First-principles data

(100) orthorhombic MoPt surface (Pmma), 9.0 Å film / GGA-PBE / surface energy 2.27 J/m²
trigonal Ta3Nb2VN6 (P3), neutral Nb vacancy (Vac_Nb) (3-fold site), 36-atom cell, from the pure elements / GGA-PBEsol (remark: doubtful: it includes the strain energy of another functional's geometry) / formation energy 5.21 eV
(100) tetragonal ordered Hf0.5Ti0.5O2 surface (I-4m2), 7.8 Å film / rSCAN / electron affinity 3.89 eV
trigonal Ga4N2PAs (P3m1), neutral N vacancy (VN) (site 2 of 2), 32-atom cell / GGA-PBEsol / density of states within about 0.4 eV of the Fermi level 0.131 states/eV per atom
(11-20) trigonal AlB3N4 surface (P3m1), 4.1 Å film / HSE06 / electron affinity 3.10 eV
(11-20) trigonal ordered Cd0.5Zn0.5Te surface (P3m1), 6.8 Å film / HSEsol / theoretical smallest direct gap 2.635 eV
tetragonal MgZn2S2Se (I-4m2) / GGA-PBE / formation energy -0.98 eV per atom
monoclinic GeSi2N4 (Pm), neutral N vacancy (VN) (site 7 of 8), 28-atom cell / GGA-PBE (remark: doubtful) / net spin moment of the cell 0.500 μB / largest spin moment on one atom 0.059 μB
AuCuSn2 (P-3m1), (10-10) surface, 11.0 Å film / GGA-PBEsol / surface energy 0.84 J/m²
tetragonal ordered Ta0.5Nb0.5Ga3 (P4/mmm), substitutional Zn on the Ga site (ZnGa) (next to 8 Ga and 4 Ta), 1 in 24 / r²SCAN / lattice constant a 3.787 Å / lattice constant c 8.686 Å / mean distance from the doped site to its 12 nearest neighbours 2.799 Å / change in volume per atom -0.195 %
LuB2, thin (11-20)-oriented layer, about 10 Å thick, with Sc for the outermost Lu / GGA-PBEsol / mean distance to the nearest neighbour 2.011 Å / height between the outermost atoms 8.047 Å / distance from a replaced site to the nearest atom of the rest of the film 2.582 Å
trigonal VSe2 (P-3m1), atomically thin sheet, 3 layers / r2SCAN+D3(BJ) / mean distance to the nearest neighbour 2.468 Å / height between the outermost atoms 15.48 Å / mean spacing of the layers 6.180 Å
baddeleyite-type NbNO (P21/c), (010) surface, 10.0 Å film / HSE06@PBE / electron affinity 1.91 eV
Zr3CN2 (P-1) / GGA-PBE / lattice constant a 3.278 Å / lattice constant b 5.682 Å / lattice constant c 8.662 Å
FeB-type TiSi (Pnma), (001) surface, 7.4 Å film / r²SCAN / density of states within about 0.2 eV of the Fermi level 0.952 states/eV per atom
AlB2-type YB2 (P6/mmm) / WC / density of states within about 0.4 eV of the Fermi level 0.340 states/eV per atom
cubic Laves phase ZrNi2, substitutional Fe on the Ni site (FeNi), 25% Fe / GGA-PBEsol (remark: doubtful) / largest spin moment on one atom 0.958 μB
(11-20) rhombohedral PtTe surface (R-3m), 7.9 Å film / GGA-PBEsol / density of states within about 0.2 eV of the Fermi level 0.505 states/eV per atom
(100) monoclinic WTi5C6 surface (C2/m), 12.8 Å film / r²SCAN / density of states within about 0.2 eV of the Fermi level 0.205 states/eV per atom
Mg2Hg2Se3Te (P3m1), Bi substituting for Te, 1 in 4 / r²SCAN (remark: doubtful: the moment doesn't fit the electron count, so bands are partly filled on this k-mesh) / net spin moment of the cell 0.733 μB / largest spin moment on one atom 0.170 μB
cubic Si (I-43m), neutral monovacancy (VSi) (site 4 of 4), 46-atom cell, from the pure elements / SCC-DFTB (tight binding) / formation energy 3.87 eV
trigonal WMoSe2Te2 (P3m1), neutral antisite Se on the W sublattice (SeW) (next to 6 Se), 48-atom cell, from the pure elements / rVV10 / formation energy 3.56 eV
hexagonal BN (P-6m2), atomically thin sheet, 5 layers / LDA / electron affinity 1.94 eV [expt.: BN (cubic, F-43m): electron affinity = -0.3 eV]
trigonal ZrMoTeO8 (P3m1), atomically thin sheet, 1 layer / HSE06@PBE (remark: doubtful) / ionization potential 10.38 eV
monoclinic InGaAlP3 (Cm) / GGA-PBE / hole mass (harmonic mean over directions) 0.254 m_e
orthorhombic GeS2 (Ibam) / B3LYP / theoretical band gap 3.17 eV [expt.: GeS2 (phase not stated): band gap = 3.4 eV]
rhombohedral SnGeSSe (R3m), neutral Sn interstitial (Sn_i), 28-atom cell / r²SCAN / theoretical gap between filled and empty levels 0.058 eV
Mg3STe2 (P3m1), (11-20) surface, 6.5 Å film / r²SCAN / electron affinity 3.09 eV
monoclinic Si2CGe (Cm), neutral antisite Ge on the Si sublattice (GeSi) (site 4 of 6), 36-atom cell, from the pure elements / GGA-PBEsol / formation energy 0.27 eV
Ag, thin (10-10)-oriented layer, about 10 Å thick, with Pd for the outermost Ag / GGA-PBEsol (remark: doubtful) / mean distance to the nearest neighbour 2.730 Å / height between the outermost atoms 7.335 Å / distance from a replaced site to the nearest atom of the rest of the film 2.696 Å
tetragonal PbTiO3 (P4mm) / HSEsol / theoretical widest gap near the Fermi level 3.158 eV / theoretical gap between filled and empty levels 3.158 eV
rhombohedral K4CdP2 (R-3m) / PET-OMat-S (machine-learned potential) / volume 36.8 Å³ per atom